Calculated properties

Crystal & Space group & Case & Functional & Result \\
\hline
Ni3Co2Si10 & Immm & +1% (001) biaxial strain & DFT-PBEsol & longest center-to-vertex distance in the Ni coordination polyhedron 2.361 Å; perpendicular strain ε_⊥ along the (001) normal -0.728 % \\
NiHfSi4 & P2/c & P = 3 GPa & DFT-PBEsol & longest center-to-vertex distance in the Ni coordination polyhedron 2.423 Å; (V − V_0)/V_0 -2.853 % \\
PdNi7 & Pmmm & +1.5% biaxial strain in the (001) plane & DFT-PBE & longest center-to-vertex distance in the Ni coordination polyhedron 2.791 Å; perpendicular strain ε_⊥ along the (001) normal -1.185 % \\
Ni3PtGe2Si2 & Pm & [001] axis strained uniaxially by -3% & DFT-PBE & longest center-to-vertex distance in the Ni coordination polyhedron 2.909 Å; avg. transverse strain ε_T 0.997 % \\
Ni3PtSi4 & Pmc21 & [100] axis strained uniaxially by +1% & DFT-PBE & longest center-to-vertex distance in the Ni coordination polyhedron 2.819 Å; avg. transverse strain ε_T -0.381 % \\
Ni2CoMn & Pmmm & - & DFT-PBEsol & longest center-to-vertex distance in the Ni coordination polyhedron 2.523 Å \\
ordered PtNiGe0.5Si1.5 & Pm & [100] axis strained uniaxially by -0.75% & DFT-PBE & longest center-to-vertex distance in the Ni coordination polyhedron 2.928 Å; avg. transverse strain ε_T 0.250 % \\
Cu3Ni2 & C2/m & [100] axis strained uniaxially by -2% & DFT-r2SCAN & longest center-to-vertex distance in the Ni coordination polyhedron 2.525 Å; avg. transverse strain ε_T 0.567 % \\
NiPtSi2 & Pmc21 & - & DFT-PBE & longest center-to-vertex distance in the Ni coordination polyhedron 2.824 Å \\
NiPt3Si4 & Pmc21 & -0.75% (001) biaxial strain & DFT-PBE & longest center-to-vertex distance in the Ni coordination polyhedron 2.860 Å; perpendicular strain ε_⊥ along the (001) normal 0.726 % \\
NiFeZnO4 & Imma & +1% (100) biaxial strain & DFT-PBE & longest center-to-vertex distance in the Ni coordination polyhedron 2.112 Å; perpendicular strain ε_⊥ along the (100) normal -0.948 % \\
Ni3Pd4Co3 & Cm & [100] axis strained uniaxially by -0.8% & DFT-PBEsol & longest center-to-vertex distance in the Ni coordination polyhedron 2.734 Å; avg. transverse strain ε_T 0.343 % \\